compound & case & functional & remark & log10 of the backward rate constant in s⁻¹ (300 °C, per site at unit coverages) \\
\hline
the reaction SiO* → O* + Si* on Mo(110) precovered with 16.9 Si per nm² & 1.12 nm² cell & harmonic transition-state theory on optB88-vdW//rev-vdW-DF2 & the same calculation in rev-vdW-DF2 missed its lab check on clean surfaces' barriers; the surface itself rearranges; the layer rearranges into a higher form than its reference, and a lower one may exist; the barrier may be too high, as the path starts above the reactants' lowest state & 6.1 \\